First-principles data

## Pr8Ni4O17 in C2, No. 5, element: O
r²SCAN+U, harmonic results
r2SCAN+U rms vibrational amplitude of O per Cartesian direction at 298 K: 0.092 Å